Crystal	Space group	Functional	Result
2H-Si$_{0.5}$Ge$_{0.5}$	-	GFN1-xTB (tight binding)	C44 29.87 GPa; ν$_{H}$ 0.284; longitudinal wave velocity of the polycrystalline aggregate 5.924 km/s; isotropic aggregate V$_{S}$ 3.251 km/s; elastic Debye temperature θ$_{D}$ 378.6 K
Co2Cu2Al	I4/mmm	EAM (force field)	C44 85.29 GPa; ν$_{H}$ 0.356; longitudinal wave velocity of the polycrystalline aggregate 4.300 km/s; isotropic aggregate V$_{S}$ 2.035 km/s; elastic Debye temperature θ$_{D}$ 294.4 K
InGa2Al2As5	R3m	PET-MAD-S 1.6+D3(BJ) (machine-learned potential)	C44 31.93 GPa; ν$_{H}$ 0.265; estimated Vickers hardness (empirical correlation) 5.512 GPa; longitudinal wave velocity of the polycrystalline aggregate 4.871 km/s; isotropic aggregate V$_{S}$ 2.755 km/s; elastic Debye temperature θ$_{D}$ 318.1 K
Hf$_{2}$N$_{2}$S	P6$_{3}$/mmc, #194	PET-OMAD-S (machine-learned potential)	C44 77.20 GPa; ν$_{H}$ 0.310; longitudinal wave velocity of the polycrystalline aggregate 5.263 km/s; isotropic aggregate V$_{S}$ 2.760 km/s; elastic Debye temperature θ$_{D}$ 382.3 K
Pd$_{2}$SrPAs	P4mm, #99	PET-OMat-S (machine-learned potential)	C44 24.02 GPa
CuPt-ordered In$_{0.5}$Al$_{0.5}$P	R3m, #160	GFN1-xTB (tight binding)	C44 25.06 GPa
GeSi$_{2}$C$_{2}$Sn	P3m1, #156	PET-OMAD-S (machine-learned potential)	C44 59.09 GPa
MnFe2Ni	P4/mmm	PET-OMat-S (machine-learned potential)	C44 135.6 GPa; ν$_{H}$ 0.245; longitudinal wave velocity of the polycrystalline aggregate 5.472 km/s; isotropic aggregate V$_{S}$ 3.179 km/s; elastic Debye temperature θ$_{D}$ 471.2 K